Calculated properties

## In4AlPAs4 (R3m), (11-20) surface, 6.4 Å film
r²SCAN results
remark: doubtful: it includes the strain energy of another functional's geometry
surface energy γ: 0.7 J/m2

## Co2GeSi (P21), (001) surface, d_slab = 9.0 Å
GGA-PBE results
remark: doubtful: it includes the strain energy of another functional's geometry
surface energy γ: 1.8 J/m2

## orthorhombic nickel monogermanide, (100) surface, d_slab = 8.0 Å
GGA-PBE results
remark: doubtful: it includes the strain energy of another functional's geometry
surface energy γ: 1.6 J/m2

## ZrTiGe2 (Amm2), (010) surface, 7.7 Å film
GGA-PBE results
surface energy γ: 1.5 J/m2

## MgS2SeZn2 (P3m1), (11-20) surface, d_slab = 7.8 Å
GGA-PBEsol results
surface energy γ: 0.5 J/m2

## tetragonal strontium disilicide, (110) surface, d_slab = 7.9 Å
SevenNet-0 (machine-learned potential) results
surface energy γ: 0.5 J/m2

## TaW3 (Cmmm), (010) surface, d_slab = 6.8 Å
EAM (force field) results
surface energy γ: 2.4 J/m2

## SiTa2V3 (P63/mmc), (10-10) surface, d_slab = 12.8 Å
PET-MAD-S 1.6 (machine-learned potential) results
remark: doubtful: the cell isn't fully relaxed
surface energy γ: 3.0 J/m2

## wurtzite cadmium(II) telluride (P63mc), (11-20) surface, d_slab = 6.9 Å
PET-OMat-S (machine-learned potential) results
surface energy γ: 0.2 J/m2

## zinc-blende GaP (F-43m), (110) surface, 3.8 Å film
LDA results
remark: doubtful: it includes the strain energy of another functional's geometry
surface energy γ: 0.8 J/m2
measured: surface energy = 1.9 J/m² (zinc-blende, (110) face)

## hcp iridium (P63/mmc), (10-10) surface, d_slab = 11.9 Å
WC results
remark: doubtful: it includes the strain energy of another functional's geometry
surface energy γ: 2.7 J/m2

## CoMnPd2 (Pmmm), (110) surface, d_slab = 8.9 Å
MACE-MPA-0 (machine-learned potential) results
surface energy γ: 1.5 J/m2

## CoCuPt2 (Pmmm), (110) surface, d_slab = 8.6 Å
r²SCAN results
remark: doubtful: it includes the strain energy of another functional's geometry
surface energy γ: 1.7 J/m2

## AlAsGaN (P3m1), (11-20) surface, d_slab = 3.6 Å
GGA-PBEsol results
surface energy γ: 0.2 J/m2

## AgIn (P-6m2), (11-20) surface, d_slab = 9.7 Å
r²SCAN results
remark: doubtful: it includes the strain energy of another functional's geometry
surface energy γ: 0.5 J/m2

## Ga2MgSc2 (P4/mbm), (100) surface, d_slab = 3.6 Å
LDA results
remark: doubtful: it includes the strain energy of another functional's geometry
surface energy γ: 1.6 J/m2

## zirconium diphosphide (Pnma), (010) surface, d_slab = 5.2 Å
PET-MAD-S 1.6 (machine-learned potential) results
surface energy γ: 1.2 J/m2

## O4SiSn (P-421m), (100) surface, d_slab = 6.8 Å
PET-MAD-S 1.6 (machine-learned potential) results
surface energy γ: 1.1 J/m2

## titanium(IV) oxide (Pnma), (010) surface, d_slab = 3.7 Å
Buckingham (force field) results
surface energy γ: 0.8 J/m2
measured: TiO2 (rutile, P42/mnm): mean surface energy = 2.2 J/m² (surface enthalpy)

## hcp metallic silver (P63/mmc), (0001) surface, d_slab = 19.1 Å
GGA-PBE results
surface energy γ: 0.8 J/m2
measured: Ag (Fm-3m): mean surface energy = 1.14 J/m²

## TiNbO4 (P-421m), (100) surface, 9.4 Å film
GGA-PBE results
remark: doubtful: it includes the strain energy of another functional's geometry
surface energy γ: 0.7 J/m2

## HfNTi (Cmmm), (010) surface, d_slab = 15.0 Å
MACE-MPA-0 (machine-learned potential) results
surface energy γ: 2.3 J/m2

## Al2CuNiPt (P3m1), (11-20) surface, d_slab = 6.1 Å
GGA-PBEsol results
surface energy γ: 1.7 J/m2

## alpha-ThSi2-type LaSi2 (I41/amd), (100) surface, 6.5 Å film
GGA-PBE results
surface energy γ: 1.0 J/m2